DFT results

germanium, In_Ge defect, at the measured lattice, charge -1 by r²SCAN -> Ge Bader charge averaged over 4 atoms located 2.6 Å from the center of the defect -0.12 e, Ge Bader charge averaged over 11 atoms located 4.0 Å from the center of the defect 0.00 e